Computed values

At the rev-vdW-DF2 level, the reaction BC* → B* + C* on Al/Ir-terminated IrAl(110) (remark: not checked against measurements) shows a reaction energy E_rxn, non-interacting separate adsorbates of 0.22 eV.

According to HSE06 ΔSCF on r²SCAN+rVV10 geometries, a surface O atom (bonded to Ga, Zn and In, and to Zn of the adsorbate; 1.9 Å below the adsorbate-free surface's top heavy atom) beside intact adsorbed ZnCl2 on bare amorphous InGaZnO4 substrate (surface concentration Γ = 0.86 nm⁻²) (remark: its lab check passed, but had no case like this; one small patch, and a learned potential made the glass) has an O 1s BE (vs. E_vac of the adsorbate-free surface, one-point calibration to experiment) of 536.59 eV and a binding energy offset of the oxygen 1s photoemission peak from the substrate's own peak of 0.54 eV.

According to RPBE on rescaled PBEsol geometries, a (11-28)-oriented surface of Ru (ruthenium metal) in P6_3/mmc (miscut from (0001), without reconstruction) (remark: not checked against measurements) has a surface energy σ of 2.82 J/m^2.

At the r²SCAN + defect scattering theory level, the point defect W_{Si} in PtSi (platinum silicide) in Pnma (remark: not checked against measurements; the crystal distorts easily, so it may depend on the cell) shows a Tr(Δρ_0)/(3c) (c → 0) of 54.3 μΩ cm per at.%.

According to LAK, CsCl-type CdAu (r²SCAN geometry) (remark: the lattice has imaginary phonons at 295 K in one or more functionals) has a ballistic conductance per unit area across the (001) plane of 0.808 ×10¹⁵ S/m², a ballistic conductance per unit area across the (110) plane of 0.793 ×10¹⁵ S/m² and a ballistic conductance per unit area across the (111) plane of 0.825 ×10¹⁵ S/m².

At the r²SCAN+rVV10 level, the reaction MoOCl4 → MoOCl3* + Cl* on amorphous Al2O3 with a surface F density of 7.2 nm⁻² (cell footprint 1.11 nm²) (remark: one patch of a glass that a learned potential made; the slab has a lower form) shows a product-state length of the newly formed Mo–F bond of 2.07 Å and a product-state length of the newly formed Cl–Al bond of 2.24 Å.

At the r²SCAN+rVV10 level, SiF2 adsorbed on fluorinated monoclinic HfO2(-111), with 18.3 F per nm² (coverage 0.76 per nm², intact) (remark: the surface is metastable, as it has a lower form; a bond of the surface opens) shows a Q_Bader(adsorbate), net of 0.08 e and a VL shift upon adsorption of 0.09 eV.

According to scalar-relativistic PBE0, an isolated pair of neutral Ti and Tc atoms (lowest electronic state found, relative to the separate atoms) (remark: not checked against measurements) has an interaction energy at a separation of 0.6 Å of 910.8 eV, an interaction energy at a separation of 0.7 Å of 523.2 eV, an interaction energy at a separation of 0.8 Å of 294.2 eV, an interaction energy at a separation of 0.9 Å of 167.8 eV, an interaction energy at a separation of 1 Å of 96.84 eV and an interaction energy at a separation of 1.1 Å of 55.34 eV.

At the RPBE level, Ni_Al at the NiAl(110)/α-quartz SiO2(0001) coincidence interface with O-terminated SiO2 (single antisite per 1.74 nm², domain-matched 15:8 in surface cells, rotated 30°, residual strain of 2.9% and 0.8% in the SiO2) (remark: not checked against measurements; an idealized interface, with no sites tried inside the SiO2; the partner has distorted) shows a segregation energy at the most stable site, relative to a substitutional site in bulk NiAl (negative = favorable segregation) of -0.26 eV.

According to RPBE on rescaled r²SCAN geometries, a free-standing 0.59 nm thick (001) film of NbAs (niobium arsenide) in I4_1md (at 300 K, transport along the less conducting in-plane <100> axis, 4 atomic planes, top and bottom surfaces differ, upper one terminated by Nb) (remark: not checked against measurements) has a conductance per unit width in the ballistic limit (Fermi energy shifted by -0.2 eV) of 4.68 G₀/nm, a conductance per unit width in the ballistic limit (Fermi energy shifted by -0.1 eV) of 3.55 G₀/nm, a conductance per unit width in the ballistic limit (Fermi energy shifted by +0.1 eV) of 2.65 G₀/nm and a conductance per unit width in the ballistic limit (Fermi energy shifted by +0.2 eV) of 3.30 G₀/nm.

At the DD-r²SCAN level, the point defect V_{As} in CuAu-type In0.5Ga0.5As (ordered alloy, lowest-energy configuration for each charge state) (remark: not checked against measurements) shows a lowest principal value of the force dipole tensor at defect charge q = +1, Fermi level at the top of the valence band (positive when it dilates the crystal) of -10.5 eV, a middle eigenvalue of the elastic dipole tensor, charge state +1, E_F at the valence band maximum (positive for lattice expansion) of -3.9 eV and a maximum eigenvalue of the elastic dipole tensor P_ij for q = +1 and E_F = E_VBM (positive = expansive) of 3.7 eV.

At the r²SCAN+rVV10 level, the etch step (*O)SiF3 + HF(g) → *OH + SiF4(g) (HF breaking the last Si-O back bond, with a neighbouring group of the surface as the proton's relay; once the site has reacted with 2 HF) on amorphous SiO2 surface with 1.4 free OH/nm² (Si center with bond distances of 1.56, 1.57 and 1.58 Å to F and 1.59 Å to O before reaction, 1.59 Å bond cleaved, 1.45 nm² simulation cell) (remark: one patch of a glass that a learned potential made; one site of one small amorphous model; the surface is metastable, as it has a lower form) shows a ZPE correction to E_a (adsorbed state → TS) of -0.07 eV, a ZPE correction to the transition-state energy relative to the separated reactants of 0.02 eV, a ΔZPE for reactant adsorption of 0.09 eV and a zero-point correction ΔE_ZPE to the energy of reaction from isolated reactants to isolated products of 0.06 eV.

At the r²SCAN+rVV10//rev-vdW-DF2 level, Rh(acac)(cod) adsorbed on Rh(111) (acac: acetylacetonate, cod: 1,5-cyclooctadiene) (remark: the same calculation in rev-vdW-DF2 missed its lab check on binding energies; the slab's lower magnetic state isn't used) shows a Gibbs adsorption energy within the harmonic approximation at 200 °C and 10 Pa of -1.84 eV, a Gibbs adsorption energy within the harmonic approximation at 300 °C and 10 Pa of -1.51 eV and a Gibbs adsorption energy within the harmonic approximation at 400 °C and 10 Pa of -1.18 eV.

At the r²SCAN with spin–orbit coupling level, Lu3Ni7B2 in P63/mmc (r2SCAN structure) shows a ballistic conductance per unit area across the (0001) plane of 0.495 ×10¹⁵ S/m², a ballistic conductance per unit area across the (10-10) plane of 0.326 ×10¹⁵ S/m², a ballistic conductance per unit area across the (11-20) plane of 0.331 ×10¹⁵ S/m² and a ballistic conductance per unit area across the (10-11) plane of 0.360 ×10¹⁵ S/m².

According to r²SCAN ΔSCF on r²SCAN+rVV10 geometries, a surface Ru atom (bonded to 6 Al and 4 Ru, and to Si and Cl of the adsorbate; 0.2 Å above the adsorbate-free surface's top heavy atom; one of 2 alike) beside reacted SiMe2Cl2 (split into C2H6Si (on Ru) and 2 × Cl (on Al and Ru)) on clean (110) surface of RuAl (surface concentration Γ = 1.00 nm⁻²) (remark: its lab check passed, but had no case like this; its calibration, in a metal, may not carry over; other products may be lower) has a Ru 3d5/2 core-level binding energy relative to E_F (calibrated against one experimental peak) of 278.95 eV.

According to harmonic transition-state theory on RPBE//rev-vdW-DF2, the formation of SiIOC(CH3)(CHC(CH3)(O))* and I* from SiI2OC(CH3)(CHC(CH3)(O))* on the IrSi(011) surface terminated by Si atoms (axes chosen so that b < a < c) has a log10 of the forward rate constant in s⁻¹ at 200 °C of 13.0, a log10 of the forward rate constant in s⁻¹ at 300 °C of 13.1, a log10 of the forward rate constant in s⁻¹ at 400 °C of 13.1 and a log₁₀(k_−1/s⁻¹), reverse step, per site with θ = 1 for each reacting adsorbate, T = 300 °C of 4.1.